We ran r2SCAN+rVV10, for its lowest face on Hf<sub>6</sub>Ga<sub>3</sub>Ge<sub>6</sub>SiTe<sub>2</sub> (space group #119) and found that its surface energy is 0.31 J/m² and its work function is 4.90 eV.